{"compound": "UN2", "space_group": "Fm-3m", "system": "(111) surface, 15.1 Å film", "method": "DFT (PBEsol)", "surface energy [J/m2]": 1.2}
{"compound": "VNiGa(11-20) slab", "space_group": "P-6m2", "system": "slab thickness = 8.1 Å", "method": "DFT (PBEsol)", "work function [eV]": 4.8}
{"compound": "NiAu2Zn", "system": "(110) film, about 8 Å thick, with Cu for the outermost Au", "method": "TM", "work function [eV]": 4.5}
{"compound": "Li2HgHF6", "space_group": "C2/m", "method": "r2SCAN+SOC", "density of states within about 0.4 eV of the Fermi level [states/eV per atom]": 0.230}
{"compound": "InCuGa2O4(11-20) slab", "space_group": "P-6m2", "system": "slab thickness = 4.5 Å", "method": "SevenNet-0 (machine-learned potential)", "surface energy [J/m2]": 0.7}
{"compound": "KSeO4", "space_group": "P-1", "method": "DFT (r2SCAN)", "theoretical band gap [eV]": 4.0}
{"compound": "La3Pt3InGa2", "space_group": "Amm2", "method": "MACE-MPA-0 (machine-learned potential)", "volume [Å³/atom]": 23}
{"compound": "YbAl2", "space_group": "Fd-3m", "method": "optB86b-vdW", "density of states within about 0.4 eV of the Fermi level [states/eV per atom]": 0.474}